DFT results

Crystal & Space group & Functional & Formation enthalpy [eV per atom] \\
\hline
SrNiSi2 & R-3m & r²SCAN & -0.58 \\